DFT results

Na2CaP2O7 (P-1) was studied in hybrid DFT (HSE06), where its calculated smallest direct gap equals 6.97 eV.